CdCuBi4S8 (C2/m) / BLYP (remark: doubtful: it includes the strain energy of another functional's geometry) / CuBi2S4–CdBi2S4 mixing energy (C2/m endmembers as reference): 8.507 meV/atom